Calculated properties

Task: estimate the PBE+D3(BJ) result for a neutral Ca-on-Hg antisite in CaHg in Cmmm (under +1% of biaxial strain in the (110) plane, 32-atom cell, Hg-rich) (remark: doubtful: it includes the strain energy of another functional's geometry).
Answer: formation energy 2.77 eV

Q: What does PBEsol give for substitutional phosphorus on the sulfur site in pyrite-type OsS2 (1 in 32)?
A: The substitution energy is 0.76 eV.

Task: estimate the PBE result for substitutional bismuth on the germanium site in zincblende Si0.5Ge0.5 (1 in 16) (remark: doubtful).
Answer: net spin moment of the cell 0.322 μB and largest spin moment on one atom 0.010 μB

Q: What does PBEsol give for substitutional gold on the zinc site in Be1 O2 Zn1 in #122 (1 in 10)?
A: The net spin moment of the cell is 1 μB and the largest spin moment on one atom is 0.394 μB.